DFT results

When sphalerite ZnSe is calculated with DFT (PBEsol), the directional harmonic mean hole mass ⟨1/mh*⟩⁻¹ is 0.217 m_0, the arithmetic mean of the Voigt and Reuss shear moduli is 28.81 GPa, the Young's modulus (Voigt–Reuss–Hill average) is 75.36 GPa, the elastic stiffness coefficient c11 is 89.29 GPa and the elastic stiffness coefficient c12 is 53.43 GPa. Experiment gives it a hole mass of 0.6 m_e (zincblende, 300 K), a shear modulus of 29.1 GPa, a Young's modulus of 67 GPa (polycrystal, standard CVD), a C11 of 82.6 GPa (cubic) and a C12 of 50.2 GPa (cubic, single crystal, 298 K).